r²SCAN with spin–orbit coupling gives Al2AuCo (P4/mmm) a cobalt orbital moment m_orb for S ∥ c of 0.027 μ_B, an aluminum orbital moment m_orb for S ∥ c of -0.002 μ_B and an Al orbital moment for magnetization along the a axis of -0.001 μ_B.